DFT results

HSE06 ΔSCF on r2SCAN+rVV10 geometries run on pristine β-Si3N4(0001), surface Si atom (bonded to 3 N, and to C of the adsorbate; 0.2 Å below the adsorbate-free surface's top heavy atom; one of 3 alike) beside reacted AlEt3 (split into Al (on N) and 3 × C2H5 (on Si)), surface concentration Γ = 0.67 nm⁻² (remark: its lab check passed, but had no case like this; the surface is metastable, as it has a lower form; other products may be lower) finished: Si 2p3/2 binding energy (referenced to the vacuum level of the adsorbate-free surface, calibrated to one measured line) = 107.00 eV, Si 2p3/2 binding energy shift relative to the substrate peak = 0.18 eV